Computed values

La$_8$Co$_4$Au intermetallic (C2/m); r²SCAN; elastic constant (C46): 0.5 GPa
Na$_2$Ga$_2$GeS$_6$ (Fdd2); r²SCAN; elastic constant (C44): 2.7 GPa; elastic constant (C55): 17.3 GPa; elastic constant (C66): 12.3 GPa
C$_{12}$H$_{12}$CoN$_2$O$_6$V$_2$ (P$\bar{1}$); r2SCAN+rVV10; elastic constant (C45): -8.4 GPa; elastic constant (C46): -7.3 GPa; elastic constant (C56): 2.4 GPa
Sr2IrIn2 (C2/m); r²SCAN; elastic constant (C11): 57.3 GPa; elastic constant (C12): 33.1 GPa; elastic constant (C13): 25.6 GPa; elastic constant (C22): 56.8 GPa; elastic constant (C23): 44.6 GPa; elastic constant (C33): 82.9 GPa